## Ca5Mg (110) surface in P4/mmm, film thickness 11.1 Å
LDA results
remark: doubtful
DOS near E_F (about ±0.2 eV): 1.192 states/eV per atom

## FeB (100) surface in Cmcm, film thickness 8.5 Å
r2SCAN results
DOS near E_F (about ±0.2 eV): 0.529 states/eV per atom
near-E_F spin polarization: -42.27 %
maximum local spin moment: 2.375 μ_B

## Zr2NbAg in P4/mmm, (110) surface, 4.8 Å film
PBEsol results
DOS near E_F (about ±0.2 eV): 1.154 states/eV per atom

## Cu7In6 (10-11) surface in R-3m, film thickness 13.3 Å
r2SCAN results
DOS near E_F (about ±0.2 eV): 0.291 states/eV per atom

## TiCoAl (100) surface in I4mm, film thickness 5.6 Å
HSE06 results
DOS near E_F (about ±0.2 eV): 0.290 states/eV per atom
near-E_F spin polarization: -3.30 %
maximum local spin moment: 1.753 μ_B

## La2Rh2Au in Cmmm
r2SCAN+SOC results
DOS near E_F (about ±0.2 eV): 0.603 states/eV per atom

## VIr8, (110) surface slab, thickness ≈ 11 Å, indexed as {100} in the underlying cubic cell, Co substituted for the outermost Ir
PBEsol results
DOS near E_F (about ±0.2 eV): 1.278 states/eV per atom
near-E_F spin polarization: -32.14 %
maximum local spin moment: 1.407 μ_B

## Nb8Pd in Fmmm
PBEsol results
DOS near E_F (about ±0.2 eV): 0.925 states/eV per atom
polycrystalline shear modulus in the Voigt-Reuss-Hill approximation: 60.17 GPa
Hill-averaged Young's modulus: 163.3 GPa
Poisson's ratio from the Hill-averaged bulk and shear moduli: 0.357
polycrystalline P-wave velocity: 5.449 km/s
transverse wave speed c_T in a polycrystalline solid: 2.567 km/s